Calculated properties

According to r2SCAN, vacancy-ordered double perovskite Cs2SnCl6 [Fm-3m] (-1.2% biaxial strain in the (001) plane) has a crystallographic density D_x of 3.489 g/cm^3, a mean distance to the closest neighbouring atom of 2.723 Å, a d_min(Cs–first shell) of 3.667 Å, a longest center-to-vertex distance in the Cs coordination polyhedron of 3.707 Å and a strain component in the direction normal to (001) of 1.129 %.